DFT results

Calculations on orthorhombic CeCrS3 [Pnma, orthorhombic] (temperature: 300 K) with r2SCAN yield a median speed of the phonons responsible for heat conduction along the hardest heat-flow direction of 1.9 km/s and a median lifetime of phonons carrying heat along the worst-conducting direction of 15 ps. With HSE06 + SOC, we obtain for n-type conduction in monoclinic BaTi2O5 [C2, monoclinic] a thermoelectric power at 300 K and a carrier density of 1e+18 cm⁻³ of -516 uV/K, a thermoelectric power at 300 K and a carrier density of 1e+19 cm⁻³ of -320 uV/K, a thermoelectric power at 300 K and a carrier density of 1e+20 cm⁻³ of -142 uV/K and a thermoelectric power at 300 K and a carrier density of 1e+21 cm⁻³ of -37 uV/K. Calculations on rhombohedral Mg8Mn3O11 [R-3m, rhombohedral] (temperature: 300 K) with r2SCAN+U yield a third-order anharmonic force in classically sampled thermal configurations as a percent of the harmonic force of 14 and a percent 4-phonon contribution to τ⁻¹ of heat-carrying phonons of 10. Calculations on tetragonal Nb5Pd4P4 [I4/m, tetragonal] with r2SCAN yield an average linear CTE at 1000 K of 9.4 10⁻⁶/K and an average linear CTE at 1300 K of 9.5 10⁻⁶/K. With r2SCAN, we obtain for orthorhombic ZnBeSe2 [Pmn2_1, orthorhombic] (temperature: 600 K) a lattice thermal conductivity along the a axis within a single 100 nm grain of 5.8 W/m·K, an intragranular κ_lat along the b axis (grain size 100 nm) of 3.9 W/m·K and a lattice thermal conductivity along the c axis within a single 100 nm grain of 4.3 W/m·K. Calculations on rhombohedral Y6IrO12 [R-3, rhombohedral] with PBEsol+U yield a wavenumber of the most intense infrared band of 422 1/cm, an IR intensity of the most intense mode of 3621 km/mol, a total infrared intensity of 20420 km/mol and a highest polar longitudinal optical phonon frequency of 655 1/cm. With r2SCAN+rVV10, we obtain for Ba2Ca2Sb2S [I4/mmm] (remark: has imaginary modes; without LO-TO splitting) a highest-frequency Γ mode without LO–TO splitting of 394 1/cm. Calculations on 1T-PtTe2 with r2SCAN yield a SC transition temperature (mu star = 0.10) of 0.15 K and a SC transition temperature (mu star = 0.16) of 0.00 K. With r2SCAN, we obtain for orthorhombic Ga2GeO4 [Ama2, orthorhombic] (temperature: 600 K) a median free path of the heat carriers of 16 nm, a median group speed of heat-conducting phonon modes of 2.5 km/s and a median phonon lifetime (heat-carrying modes) of 5.3 ps. Calculations on n-type conduction in monoclinic Ba3Sr2CaTe6 [C2/m, monoclinic] with r2SCAN + SOC yield a thermoelectric power at 900 K and a carrier density of 1e+18 cm⁻³ of -629 uV/K, a thermoelectric power at 900 K and a carrier density of 1e+19 cm⁻³ of -431 uV/K, a thermoelectric power at 900 K and a carrier density of 1e+20 cm⁻³ of -238 uV/K and a thermoelectric power at 900 K and a carrier density of 1e+21 cm⁻³ of -81 uV/K. With r2SCAN + SOC, we obtain for Ag2CdSiTeS3 [Cm] (remark: The undoped crystal's own electrons and holes change the coefficient by 10 μV/K or more up to 10¹⁸ per cm³ at 900 K, and the second set's often at heavier doping and lower temperature too. Those values hang on the gap, and on giving electrons and holes the same relaxation time. r2SCAN usually makes a gap too narrow. HSE06 gives these bands a gap of 1.49 eV) an undoped conductivity σ divided by scattering time τ at 600 K of 0.00052 ×10¹⁸ per Ω m s and an undoped conductivity σ divided by scattering time τ at 900 K of 0.021 ×10¹⁸ per Ω m s. With r2SCAN, we obtain for wurtzite AlSb [P63mc] a powder d_eff of 32.2 pm/V, a maximum SHG coefficient d for parallel pump and harmonic polarizations of 72.5 pm/V and a Miller δ of 0.044 pm/V. With r2SCAN+U, we obtain for tetragonal ZnV2O4 [I4_1/a, tetragonal] an average linear CTE at 100 K of 1.1 10⁻⁶/K, an average linear CTE at 200 K of 3.8 10⁻⁶/K, an average linear CTE at 300 K of 5.5 10⁻⁶/K, an average linear CTE at 400 K of 6.3 10⁻⁶/K, an average linear CTE at 500 K of 6.8 10⁻⁶/K and an average linear CTE at 700 K of 7.3 10⁻⁶/K. With r2SCAN, we obtain for orthorhombic Ba6Mg7H26 [Immm, orthorhombic] (temperature: 300 K) a third-order anharmonic force in classically sampled thermal configurations as a percent of the harmonic force of 20, a percent 4-phonon contribution to τ⁻¹ of heat-carrying phonons of 10 and a coherences' conductivity κ_C as a percentage of total lattice thermal conductivity of 9. With r2SCAN + SOC, we obtain for electrons in Ag2HfTeO6 [R3] a thermoelectric power at 600 K and a carrier density of 1e+18 cm⁻³ of -456 uV/K, a thermoelectric power at 600 K and a carrier density of 1e+19 cm⁻³ of -262 uV/K and a thermoelectric power at 600 K and a carrier density of 1e+20 cm⁻³ of -100 uV/K. With r2SCAN+U, we obtain for orthorhombic Mg2VO3 [Immm, orthorhombic] (temperature: 600 K) a cutoff frequency for 50% of the phonon heat transport in 100 nm grains of 195 1/cm and a cutoff frequency for 90% of the phonon heat transport in 100 nm grains of 368 1/cm.